The C$_{O}$-Si$_{Hf}$ associate in baddeleyite-type HfO$_{2}$ (charge +3, spin 1/2, on the O site with 3 Hf at a mean 2.08 Å, about C1 symmetry, nucleus: Hf with 7 O at 2.04 to 2.42 Å, 3.2 Å from the atom with the most spin) was studied in DD-PBE0 on HSE06 geometries (remark: the isotropic part lacks core polarization), where its ¹⁷⁷Hf Fermi contact hyperfine interaction equals 42.3 MHz and its ¹⁷⁷Hf anisotropic hyperfine parameter b (A∥ = a + 2b) equals 2.75 MHz.